Calculated properties

RuNiGe2 (space group Pmc21), +2.4% biaxial strain in the (001) plane, other dimensions held
functional: r2SCAN
electronic density of states near the Fermi level (within about 0.2 eV): 0.226 states/eV per atom
strain energy per atom: 16.82 meV atom⁻¹
average in-plane stress (σ<sub>xx</sub> + σ<sub>yy</sub>)/2 (tensile > 0): 7.784 GPa

ErNbO4 (space group I-4m2), +1% biaxial strain in the (001) plane
functional: PBEsol
remark: doubtful: the average over energy may be far from the value at the Fermi level itself, and can even change the other way
electronic density of states near the Fermi level (within about 0.2 eV): 1.063 states/eV per atom

rhombohedral BiAlO<sub>3</sub>
functional: PBE+D3(BJ)
ΔE<sub>f</sub>: -2.2 eV atom⁻¹

trigonal Ge<sub>3</sub>Si<sub>2</sub>C<sub>3</sub> (space group P3m1)
functional: PET-OMat-S (machine-learned potential)
cell volume per atom: 15 A^3/atom

SiC (space group P3m1), at 3 GPa
functional: RPBE
average electron effective mass: 0.35 m_e
observed: SiC (phase not stated) at ambient pressure: electron mass 0.6 m_e

rhombohedral GeSi<sub>5</sub>C<sub>5</sub>Sn (space group R3)
functional: PET-OMAD-S (machine-learned potential)
bulk elastic modulus: 167 GPa

rhombohedral ordered Hf<sub>0.5</sub>Ti<sub>0.5</sub>O<sub>2</sub> (space group R-3m), at 5 GPa
functional: MACE-MPA-0 (machine-learned potential)
cell volume per atom: 10 A^3/atom

GaB5P3As3 (space group P3m1)
functional: PET-OMat-S (machine-learned potential)
bulk elastic modulus: 124 GPa

NbTi3O8 (space group C2/m)
functional: PBE
magnetic moment per atom: 0.0 Bohr magnetons per atom

CaNbO3 (space group Pm-3m), at 20 GPa
functional: r2SCAN
a: 3.884 Å
D<sub>calc</sub>: 5.129 g/cm³
average nearest-neighbour interatomic distance: 2.103 Å
average distance from the Ca site to its 12 nearest neighbors: 2.746 Å

SbInSe<sub>2</sub>Te, nanosheet
functional: HSE06
calculated minimum vertical band gap: 0.633 eV

Cs2GeCl3I3 (space group R3m)
functional: PET-OMat-S (machine-learned potential)
cell volume per atom: 41 A^3/atom

tetragonal SrFe<sub>3</sub>Ge (space group P4/nmm)
functional: PBE
calculated band gap on the k-point mesh, which may exceed the true gap (0 if below 0.1 eV): 0.00 eV

Ag3Bi2ScSe6 (space group P-3m1)
functional: r2SCAN
average electron effective mass: 0.16 m_e

Ga5AlN6 (space group Cm), -2.4% uniaxial strain along [010]
functional: PBE
hole conductivity effective mass (directional harmonic mean): 0.474 m_e
strain energy per atom: 6.261 meV atom⁻¹
applied uniaxial stress (σ > 0 for tension): -7.161 GPa

tetragonal BaTi<sub>2</sub>HfO<sub>6</sub> (space group P4/mmm)
functional: AM05
electronic density of states near the Fermi level (within about 0.2 eV): 0.456 states/eV per atom

orthorhombic Cd<sub>2</sub>NiGaO<sub>5</sub> (space group Ima2)
functional: PBE+U
a: 14.64 Å
cell parameter along the b axis: 5.558 Å
lattice constant c: 5.406 Å

hexagonal ordered PdPtGe<sub>0.5</sub>Si<sub>0.5</sub> (space group P-6m2)
functional: PET-OMat-S (machine-learned potential)
lowest Γ-point phonon frequency excluding acoustic modes (imaginary reported as negative): -108.6 cm^-1

tetragonal In<sub>2</sub>NiF<sub>4</sub> (space group I4/mmm)
functional: r2SCAN+rVV10
remark: not the ground state
maximum spin magnetic moment on a single atom: 1.716 Bohr magnetons

monoclinic Au<sub>4</sub>O<sub>3</sub>S<sub>3</sub> (space group C2), ε<sub>biax</sub> = +2% in the (001) plane
functional: LDA
strain energy per atom: 4.447 meV atom⁻¹
average in-plane stress (σ<sub>xx</sub> + σ<sub>yy</sub>)/2 (tensile > 0): 2.334 GPa

CuO (space group P42/mmc)
functional: AM05+U
electronic density of states near the Fermi level (within about 0.2 eV): 0.489 states/eV per atom
Fermi velocity averaged over the Fermi surface: 3.494 10⁵ m/s

Hg-1223 (HgBa<sub>2</sub>Ca<sub>2</sub>Cu<sub>3</sub>O<sub>8</sub>)
functional: LDA
remark: doubtful: it includes the strain energy of another functional's geometry
ΔE<sub>f</sub>: -2.0 eV atom⁻¹

orthorhombic GeSc<sub>2</sub>SeTe<sub>3</sub> (space group Imm2), ε<sub>biax</sub> = -1.5% in the (100) plane
functional: RPBE
calculated minimum vertical band gap: 0.157 eV

ordered In<sub>0.5</sub>Ga<sub>0.5</sub>S, nanosheet, biaxial in-plane strain ε = -1%
functional: WC
average electron effective mass: 0.22 m_e

orthorhombic NbWMo<sub>2</sub>S<sub>8</sub> (space group Pmm2), at 3 GPa
functional: PBE+D3(BJ)
cell volume per atom: 17 A^3/atom

C15 ScAl2 (space group Fd-3m), +4.5% biaxial strain in the (001) plane, other dimensions held
functional: PBEsol
electronic density of states near the Fermi level (within about 0.2 eV): 0.643 states/eV per atom
strain energy per atom: 47.27 meV atom⁻¹
average in-plane stress (σ<sub>xx</sub> + σ<sub>yy</sub>)/2 (tensile > 0): 8.463 GPa

orthorhombic AlB<sub>3</sub>N<sub>3</sub>P (space group Imm2), at 1.5 GPa
functional: rev-vdW-DF2
a: 5.698 Å
cell parameter along the b axis: 6.231 Å
lattice constant c: 4.955 Å
D<sub>calc</sub>: 2.499 g/cm³
average nearest-neighbour interatomic distance: 1.549 Å
shortest N–X distance (X in the first shell): 1.446 Å

CdCl<sub>2</sub>, nanosheet, biaxial in-plane strain ε = +1.6%
functional: PBE
calculated minimum vertical band gap: 3.866 eV

orthorhombic ordered Zr<sub>0.5</sub>Hf<sub>0.5</sub>O<sub>2</sub> (space group Pnc2), keeping the ZrTiO<sub>4</sub> lattice
functional: HSE06
calculated electronic band gap: 6.3 eV

cubic ZrCo<sub>2</sub> (space group Fd-3m), keeping the TiCo<sub>2</sub> lattice
functional: PBEsol
calculated electronic band gap: 0.0 eV

orthorhombic ordered Hf<sub>0.5</sub>Ti<sub>0.5</sub>Ge (space group Pmmn)
functional: PET-OMat-S (machine-learned potential)
cell volume per atom: 18 A^3/atom

orthorhombic VHf<sub>2</sub>TaO<sub>8</sub> (space group Cmm2)
functional: r2SCAN
D<sub>calc</sub>: 8.424 g/cm³
average nearest-neighbour interatomic distance: 2.009 Å
a: 6.693 Å
cell parameter along the b axis: 6.730 Å
lattice constant c: 6.274 Å
average distance from the Hf site to its 6 nearest neighbors: 2.074 Å